* GaIn5N4As2 in P1, triclinic, Sn replacing As (next to 1 Ga and 3 In), 1 of 4 replaced: DFT (r2SCAN) a-axis lattice constant 3.634 Å, b-axis lattice constant 6.215 Å, lattice constant c 10.14 Å, average nearest-neighbor distance at the 4-coordinate dopant site 2.646 Å, volume change per atom 1.552 %
* WCl3Br in C2/m, Se substituting for Br, 1 in 6: PET-OMat-S+D3(BJ) (machine-learned potential) energy of substitution 1.1 eV